DFT results

Ag4SiO4 [P42/n], interstitial Ag, in equilibrium with the phases into which the crystal would decompose | r²SCAN with HSE06 band edges | formation energy with Fermi level in mid gap 1.58 eV
4H-SiC [P63mc], interstitial C next to interstitial N | HSE06 | net spin moment (charge +1) 0 μB | net spin moment (charge -1) 0 μB
(010)-oriented V2Te9 surface [C2/c], 3 Te termination above 2 Te | r²SCAN+rVV10 | outer atoms move out from slab middle (Te) 0.01 Å
RbBiCr4O14 [P21/c], P substitutional on Cr (P_Cr), 4e (0.23, 0.05, 0.63) | r²SCAN with HSE06 band edges | unpaired electrons (charge +2) 1 | unpaired electrons (charge +1) 0.00 | unpaired electrons (charge 0) 1 | unpaired electrons (charge -1) 0.00